| Formula | Space group | System | Theory | Remark | Density of electronic states g(E) within roughly 0.4 eV on either side of the Fermi level [states/eV per atom] |
|---|---|---|---|---|---|
| CGe₄Si₇ | Cm | neutral Geᵢ, periodic cell with 36 atoms | GFN1-xTB (tight binding) | - | 0.124 |
| intermetallic PtNiCuAl₃ | R3m | Pb_{Pt}, 25% Pb doping | DFT (PBEsol) | - | 0.477 |
| NbMoS2Se2 | P-6m2 | neutral Nb-on-Mo antisite, 24-atom cell | r²SCAN+D3(BJ) | doubtful | 0.488 |
| In | R3̄m | neutral Inᵢ, periodic cell with 27 atoms | DFT (PBEsol) | doubtful: the cell, or its vacuum, may be too small for this result | 0.468 |
| titanium niobium vanadium silicide Ti₂NbVSi₈ | Pmm2 | Ge_{Si} (site 1 of 8), 6.25% Ge doping | DFT-LDA | - | 0.453 |
| intermetallic Ni₂AgSn | R3̄m | biaxially strained by +1.6% in the (111) plane | WC | - | 0.621 |
| ZrSnTe4 | P-3m1 | Bi substituting for Sn, 1 in 4 | r²SCAN+D3(BJ) | - | 0.367 |
| LuAl3 | P63/mmc | - | rev-vdW-DF2 | - | 0.357 |